{"formula": "N2 adsorbed on Si(100)-(2×1) with one OH and one H per dimer, all OH on the same side of the row", "case": "coverage 0.85 per nm², intact", "xc": "r2SCAN+rVV10", "adsorbate charge state from Bader charge analysis (net charge, electron gain negative) [e]": 0.00, "vacuum energy level shift on adsorption [eV]": -0.05}
{"formula": "bare TiN(100) versus amorphous SiO2 with 4.1 OH per nm²", "case": "initial uptake of WF6 after the inhibitor acetylacetone (enol) (100 Pa; a full layer wherever it stays), precursor at 10 Pa", "xc": "transition-state theory on optB88-vdW//r2SCAN+rVV10 (no better than guessing on published processes)", "remark": "r2SCAN+rVV10 missed its lab check on sticking probabilities; first steps on ideal surfaces, not a film's selectivity; one patch of a glass that a learned potential made; the limits are for a further step that takes 1 s or no time; the slab has a lower form; this approach missed its lab check on selectivity; uptake on TiN(100) may be too high", "lower limit of the base-10 logarithm of the rate of uptake on TiN(100) relative to that on SiO2 at 550 °C": -7.8, "upper end of the estimated range of log10 of the TiN(100)-to-SiO2 uptake rate ratio at 550 °C": -6.2}
{"formula": "clean TiN (100) facet", "case": "reaction [C4H9S]* + WF6 → F* + [C4H9S]WF5 at a full inhibitor layer of butanethiol (bound by BuSH → C4H9S* + ½ H2; 5.6 per nm²), 1.78 nm² cell", "xc": "r2SCAN+rVV10", "remark": "not checked against measurements; from a constrained structure, not a true saddle; its electronic state is in doubt; the constraint may raise the top; the reference layer relaxed to a lower form; the top may be a constrained point on the way into the layer", "activation barrier relative to the adsorbed state [eV]": 1.58}
{"formula": "wurtzite AlN with La on 16.7% of the cation sites, with the dopants filling adjacent basal planes in turn", "case": "stress-free, Al40La8N48 cell, uniform polarization reversal through the layered hexagonal structure", "xc": "HSE06 on r2SCAN+rVV10 geometries", "computed energy gap (at the transition state) [eV]": 1.65}
{"formula": "SiO2 glass", "case": "reaction Si-O + H2S → Si-SH + H-O of one molecule with one Si-O bond, at one 1.64 Å bond picked for a low product, with the attacked Si bonded to 4 O, and the leaving O to 2 Si at an angle of 128° to the bond, in the product", "xc": "r2SCAN+rVV10", "remark": "a learned potential made the glass", "atoms-in-molecules (AIM) charge on the Si undergoing attack [e]": 3.12, "AIM charge on the departing oxygen atom [e]": -1.48, "net Bader charge on the reacting molecule's S [e]": -0.60, "transferred-H Bader charge [e]": 0.67}
{"formula": "pristine W(110)", "case": "intact adsorbed MeCHO, coverage 0.88 per nm²", "xc": "r2SCAN on r2SCAN+rVV10 geometries", "work function of the adsorbate-covered surface [eV]": 4.49}
{"formula": "amorphous InGaO_x (In/Ga = 1/1)", "case": "Ga atom (neighbours O at 1.80, 1.86 and 1.89 Å; H at 1.62 Å; nearest metal Ga at 2.83 Å; 1.62 Å from the defect) at an O vacancy holding one H (charge -1; as H on metal; the missing O was bonded to 1 In and 2 Ga; nearest metals Ga at 1.9 Å, Ga at 2.0 Å, In at 2.2 Å, In at 3.1 Å and Ga at 3.2 Å)", "xc": "LAK ΔSCF on r2SCAN geometries", "remark": "not checked against measurements; a learned potential made the glass; it may ionize in a larger cell; metals trap two of the electrons, and in HSE06 such forms are almost never as stable as charge +1; without the cell's charged background, about 0.2 eV higher per unit of positive charge", "ΔBE(Ga 2p) relative to the Ga mean in the defect-free film [eV]": -0.15}
{"formula": "gas-phase dissociative ionization e⁻ + disilazane → NSi2H6 + H⁺ + 2 e⁻", "xc": "ωB97M-V//ωB97X-D3(BJ)", "remark": "not checked against measurements", "thermodynamic threshold energy at 0 K [eV]": 18.11}
{"formula": "amorphous phase of In-Ga-Zn-O with 1:3:6 cation stoichiometry", "case": "Zn atom (neighbours O at 1.85, 1.86 and 1.98 Å; nearest metal Zn at 2.73 Å; 2.29 Å from the defect) at an O vacancy (charge +1; the missing O was bonded to 1 Ga and 2 Zn; nearest metals Zn at 1.7 Å, Ga at 1.7 Å, Zn at 2.3 Å, Zn at 2.6 Å and Ga at 3.3 Å)", "xc": "HSE06 on r2SCAN geometries", "remark": "not checked against measurements; a learned potential made the glass; the isotropic part lacks core polarization; this form is never the stable one in HSE06", "isotropic part of the ⁶⁷Zn hyperfine interaction [MHz]": -6.4, "⁶⁷Zn hyperfine coupling A_xx (smallest-magnitude principal value) [MHz]": -5.5, "⁶⁷Zn hyperfine principal value (intermediate in magnitude) [MHz]": -6.2, "largest-magnitude principal value of the ⁶⁷Zn hyperfine tensor [MHz]": -7.6}
{"formula": "cubic CoSi2(311) slab", "sg": "Fm-3m, #225", "case": "outer planes as cut: Si/Si/Co/Si at depths of 0.0/0.8/1.2/1.6 Å", "xc": "rev-vdW-DF2", "remark": "not checked against measurements", "E_surf (at mid-range chemical potentials) [J/m²]": 1.90, "E_surf (Si-poor limit) [J/m²]": 1.95, "E_surf (Si-rich limit) [J/m²]": 1.84}
{"formula": "amorphous phase of In-Ga-Zn-O with 3:1:1 cation stoichiometry", "case": "O atom (bonded to 2 In, 1 Ga and 1 Zn; 3.96 Å from the defect) at interstitial H (charge -1; as a hydroxyl; nearest metals In at 2.4 Å, In at 2.5 Å, In at 2.9 Å, Ga at 2.9 Å and Ga at 3.3 Å)", "xc": "LAK on r2SCAN geometries", "remark": "such values missed their lab check; a learned potential made the glass; metals trap two of the electrons, and in HSE06 such forms are almost never as stable as charge +1; the sign means little, as η is near 1", "¹⁷O QCC (C_Q) [MHz]": -1.09}
{"formula": "gas-phase dissociation MeSO3H⁻ (in loosely held pieces) → SO2(OH) + CH3⁻", "case": "parent molecule: methanesulfonic acid", "xc": "ωB97M-V//ωB97X-D3(BJ)", "remark": "not checked against measurements", "energy of dissociation at 0 K [eV]": 3.37}
{"formula": "cubic Ru", "sg": "Fm-3m, #225", "case": "Ca substituting for Ru at the (111) coherent twin boundary", "xc": "r²SCAN", "remark": "not checked against measurements; the reference site may not be converged", "segregation energy at the site closest to the fault plane (negative = bound) [eV]": 0.502, "E_seg at the most stable site near the fault, negative for binding [eV]": -0.160}
{"formula": "unimolecular gas-phase decomposition of HfF4(NH3) to HfF4 + NH3", "xc": "B2GP-PLYP-D3(BJ)//ωB97X-D3(BJ)", "remark": "not checked against measurements", "BDE(0 K) [eV]": 1.06}
{"formula": "Si30C10O55H30 supercell representing OSG (SiCOH) with 1 terminal methyl per 3 Si", "case": "one Ne atom, at one cell's bottleneck, centred 2.05 Å from the nearest atom of the undisturbed glass, closest contact Ne to H 2.22 Å", "xc": "r2SCAN on r2SCAN+rVV10 geometries", "remark": "not checked against measurements; the glass is a bond-switching model", "activation energy for permeation, from the gas phase to the top of the easiest path through the glass [eV]": 0.04, "migration barrier from the lowest-energy site to the highest saddle point on the most favorable path through the glass [eV]": 0.10}
{"formula": "polar orthorhombic (Pca21) Hf0.5Zr0.5O2 with Ga on 9.38% of the cation sites and V on 9.38% of the cation sites", "case": "stress-free, one quasi-random Hf13Zr13Ga3V3O64 cell", "xc": "r2SCAN+rVV10", "mean BEC of Ga [e]": 3.50, "mean BEC of Hf [e]": 5.34, "mean BEC of Zr [e]": 5.37, "mean BEC of V [e]": 5.49, "mean BEC of O [e]": -2.60}
{"formula": "amorphous phase of In-Ga-Zn-O with 1:2:1 cation stoichiometry", "case": "Ga atom (bonded to 4 O; 3.97 Å from the defect) at interstitial H (charge +1; as a hydroxyl; nearest metals In at 2.7 Å, Ga at 2.9 Å, In at 2.9 Å, Ga at 3.2 Å and Ga at 3.3 Å)", "xc": "HSE06 on r2SCAN geometries", "remark": "such values missed their lab check; a learned potential made the glass; includes a lasting rearrangement of the glass; the sign means little, as η is near 1", "C_Q(⁷¹Ga) [MHz]": 18.3}
{"formula": "F at the Ir/β-Si3N4 coincidence phase boundary, (111) plane of Ir against (0001) plane of β-Si3N4", "case": "substituting for Ir on the interface plane, one solute atom per 1.60 nm², matched at 25:3 surface cells, rotated by 30°, Si3N4 strained by 3.2% and 3.2%", "xc": "r²SCAN", "remark": "not checked against measurements; an idealized interface, with no sites tried inside the Si3N4; the solute relaxes over 1 Å off that site", "E_seg relative to a substitutional site in bulk Ir (negative if bound) [eV]": -3.73}
{"formula": "cubic Al", "sg": "Fm-3m, #225", "case": "(111) cleavage through a layer of substitutional Ti on Al sites, 3.63 Ti per nm² or 1 per 4 primitive cells of the plane, neutral cell, cut between atomic planes 2.30 Å apart", "xc": "r²SCAN", "remark": "not checked against measurements", "change in unrelaxed cleavage energy per Ti atom with respect to the pristine crystal [eV]": 0.41, "theoretical cohesive strength for rigid-block separation [GPa]": 15.2, "relative change in peak traction with respect to the pure crystal [%]": 11.3}
{"formula": "amorphous InGaZnO4 (cooled at 270 K/ps)", "case": "O atom (bonded to 1 In, 1 Ga and 1 Zn; 3.29 Å from the defect) at an O vacancy (charge +2; the missing O was bonded to 2 In and 1 Zn; nearest metals Zn at 2.0 Å, In at 2.0 Å, In at 2.6 Å, Ga at 3.1 Å and Ga at 3.2 Å)", "xc": "LAK on r2SCAN geometries", "remark": "such values missed their lab check; a learned potential made the glass", "¹⁷O QCC (C_Q) [MHz]": 4.39}
{"formula": "NiAl", "sg": "Pm-3m", "case": "interstitial N, another low site, N next to 2 Al and 4 Ni, 1.43 Å from the nearest ideal Al site", "xc": "r²SCAN", "QTAIM atomic charge q(N) [e]": -1.83, "volume of the N atom's Bader basin [Å³]": 10.2}
{"formula": "isolated neutral Ru–Pd atom pair", "case": "lowest electronic state found, head-on collision, by centre-of-mass energy", "xc": "scalar-relativistic CCSD(T)", "remark": "not checked against measurements; less sure, as one determinant describes the pair poorly", "minimum interatomic separation R_min in a collision at 1 eV [Å]": 1.861, "minimum interatomic separation R_min in a collision at 3 eV [Å]": 1.774, "minimum interatomic separation R_min in a collision at 10 eV [Å]": 1.595}
{"formula": "cubic CoSi", "sg": "P213, #198", "case": "0.2 at.% excess Co", "xc": "r2SCAN + transition-state theory with r2SCAN vibrations", "remark": "this method missed its lab check on diffusion in compounds; a lower path may exist", "E_a of the net-transport (non-tracer) diffusivity of Si at 300 °C [eV]": 1.90, "activation volume for net-transport (non-tracer) diffusion of Si [atomic volumes]": 1.15}
{"formula": "Hf2Zn", "sg": "I4/mmm", "case": "r2SCAN structure", "xc": "PBEsol + Boltzmann transport with a constant mean free path", "remark": "the same calculation in r2SCAN missed its lab check", "ordinary Hall coefficient R_0 at 295 K in a weak field parallel to a (negative for electron-like carriers) [×10⁻¹⁰ m³/C]": -3.81, "ordinary Hall coefficient R_0 in the low-field limit (T = 295 K, H ∥ c, negative for electrons) [×10⁻¹⁰ m³/C]": -2.00, "directionally averaged low-field Hall coefficient R_0 at T = 295 K [×10⁻¹⁰ m³/C]": -3.21}
{"formula": "gaseous ZnMe(O2CH)", "xc": "PBE0-D3(BJ)", "permanent electric dipole moment [D]": 0.24, "HOMO energy level [eV]": -8.15, "computed E_LUMO − E_HOMO [eV]": 7.64, "vibrational zero-point energy [kJ mol⁻¹]": 154.9, "standard molar entropy at 298 K [J/(mol K)]": 345, "harmonic vibrational frequency of the most intense IR band [cm^-1]": 1626}
{"formula": "polar orthorhombic (Pca21) HfO2 with Ce on 6.25% of the cation sites, with the dopants filling adjacent cation planes in turn, normal to the polar phase's b axis", "case": "stress-free, Hf30Ce2O64 cell, uniform polarization reversal with the polar and spacer layers swapping roles", "xc": "PBEsol", "remark": "the same calculation in r2SCAN+rVV10 missed its lab check; another path to the same state is lower; real films switch at far lower fields", "intrinsic E_c from the steepest slope of the path (forward) [MV/cm]": 16.4, "backward intrinsic coercive field (maximum-slope estimate from the switching path) [MV/cm]": 16.4}
{"formula": "gas-phase reaction AlMe3(OH2) → AlMe3 + H2O", "xc": "a collision-limit estimate on CCSD(T)//PBE0-D3(BJ)", "remark": "not checked against measurements", "log10 of an upper bound on the high-pressure rate constant in s⁻¹ at 200 °C": 9.6, "log10 of an upper bound on the high-pressure rate constant in s⁻¹ at 300 °C": 10.7, "log10 of an upper bound on the high-pressure rate constant in s⁻¹ at 400 °C": 11.5}
{"formula": "Ta on Cu's site in amorphous Cu50Ta50", "case": "mean over sites", "xc": "PBEsol on r2SCAN geometries", "remark": "not checked against measurements; a learned potential made the glass; only 1 site gave a value; sites were chosen for an easy hop of the host's atom", "hopping barrier to a neighbouring vacant Cu site [eV]": 0.68}
{"formula": "an isolated pair of neutral Si and Cr atoms", "case": "lowest electronic state found, classical scattering by the repulsive part of the potential, by centre-of-mass energy", "xc": "scalar-relativistic PBE0", "remark": "not checked against measurements", "elastic momentum-transfer cross section Q_m at 100 eV [Å²]": 3.03, "elastic momentum-transfer cross section Q_m at 300 eV [Å²]": 1.80, "elastic momentum-transfer cross section Q_m at 1000 eV [Å²]": 0.825, "elastic momentum-transfer cross section Q_m at 3000 eV [Å²]": 0.371}
{"formula": "tetragonal P4mm BaTiO3(001) ferroelectric capacitor with Pt(001) electrodes under short-circuit boundary conditions", "case": "17 cation planes thick, ending in BaO, at -1% biaxial strain, fcc Pt strained to fit the film, abrupt single-domain model", "xc": "r2SCAN+rVV10", "remark": "not checked against measurements", "lowest eigenvalue of the in-plane strain tensor of the electrode matched to the film (tension positive) [%]": -0.2, "first principal strain ε_1 of the electrode lattice-matched to the film (tension positive) [%]": -0.2}
{"formula": "amorphous In-Zn oxide (In:Zn = 1:3)", "case": "O atom (neighbours Zn at 1.94 Å (which has 4 O), Zn at 1.98 Å (4 O), Zn at 1.99 Å (5 O), Zn at 2.15 Å (4 O); 3.55 Å from the defect) at an O vacancy (charge 0; the missing O was bonded to 4 Zn; nearest metals Zn at 1.5 Å, Zn at 1.9 Å, Zn at 2.2 Å, Zn at 2.3 Å and Zn at 3.3 Å), 1 eV broadening, energy scale calibrated to ZnO's measured peak", "xc": "r2SCAN with a full core hole", "remark": "not checked against measurements; a learned potential made the glass; includes a lasting rearrangement of the glass", "O K-edge XANES peak height (absolute cross section, peak 1 of 3) [Mb]": 1.15, "O K-edge XANES peak height (absolute cross section, 2nd of 3 peaks) [Mb]": 0.79, "O K-edge XANES peak cross-section (peak 3 of 3) [Mb]": 0.40}
{"formula": "hexagonal SiC", "sg": "P63mc, #186", "case": "Se_Si substitutional defect at a (0001) double Shockley SF (DSSF) with (6,2) stacking, 4H polytype, Zhdanov numbers counted towards the Si face, charge 0", "xc": "r2SCAN (VASP)", "defect relaxation volume away from the fault, in the bulk-like region [Å³]": 8.8}